First-principles data

1. HgMg2S2Se (space group R3m): PET-OMAD-S (machine-learned potential) atomic volume 25 Å³/atom
2. Hf2Sn (space group P63/mmc, no. 194): PET-OMat-S (machine-learned potential) bulk modulus B 115 GPa